DFT results

r2SCAN meta-GGA predicts that HfCo6Ge4Si2 (space group P-6m2) has an a-axis lattice constant of 4.960 Å, a c-axis lattice parameter of 7.582 Å, a ρ_calc of 9.033 g cm⁻³ and a mean NN distance of 2.390 Å.
DFT (PBEsol) predicts that cubic perovskite SrNbO3 (space group Pm-3m) (+0.8% uniaxial strain along [111]) has an a-axis lattice constant of 4.022 Å, a ρ_calc of 5.835 g cm⁻³, a mean NN distance of 2.175 Å, a d_min(O–first shell) of 2.011 Å, a distance from O to its farthest first-shell neighbor of 2.011 Å and a strain averaged over the two transverse directions of -0.283 %. When unstrained SrNbO3 (cubic perovskite, Pm-3m) is measured, a = 4.023 Å.